First-principles data

tetragonal Ca2 Pt3 Rh1 Si4 in P$\bar{4}$m2, No. 115; SCAN+rVV10; density of states within about 0.4 eV of the Fermi level: 0.378 states/eV per atom
rhombohedral Ca1 S2 Sc1 in R$\bar{3}$m, No. 166, neutral N interstitial, relative to the pure elements, supercell of 28 atoms; GGA-PBEsol; defect formation energy: 1.21 eV